{"compound": "orthorhombic AlB2PAs2", "space_group": "Imm2", "system": "(100) facet, 7.0-Å-thick slab", "method": "GW (G₀W₀@PBEsol)", "computed band gap [eV]": 1.48}